Q: What does SevenNet-0 (machine-learned potential) give for Ni$_{3}$PtCo$_{2}$Fe$_{2}$ [Pmm2]?
A: The lowest zone-center optical phonon frequency (negative if imaginary) is 78.34 cm⁻¹.

Q: What does SevenNet-l3i5 (machine-learned potential) give for Zr$_{6}$CB$_{5}$ [C2/m]?
A: The lowest zone-center optical phonon frequency (negative if imaginary) is 157.8 cm⁻¹.

Q: What does DFT-PBEsol give for MoWO$_{6}$ [P4/nmm] (+0.5% (110) biaxial strain)?
A: The lowest zone-center optical phonon frequency (negative if imaginary) is -220.8 cm⁻¹.

Q: What does PET-OMAD-S (machine-learned potential) give for hexagonal diamond silicon [P6$_{3}$/mmc] (-1% (10$\bar{1}$0) biaxial strain)?
A: The lowest zone-center optical phonon frequency (negative if imaginary) is 76.27 cm⁻¹.